DFT results

| Crystal | Symmetry | System | Method | Bulk modulus [GPa] |
|---|---|---|---|---|
| SnNi2La2SiN2 | P4mm, No. 99 | 1/1 SL | SevenNet-0 (machine-learned potential) | 134 |